DFT results

1T-Nb2CS2, isolated sheet, 1 layer by DFT (LDA) -> vacuum work function 5.8 eV
InGaSSe (space group P6_3mc, no. 186), isolated sheet, 2 layers by r2SCAN+D3(BJ) (remark: doubtful) -> electron affinity 4.4 eV
TiCrC2 (space group R-3m, no. 166), (11-20) surface plane, 5.9 Å film by DFT (LDA) (remark: doubtful) -> vacuum work function 4.4 eV
ZrSiC2 (space group R3m, no. 160), (11-20) surface plane, 6.6 Å film by DFT-PBEsol -> calculated VBM–CBM gap 0.7 eV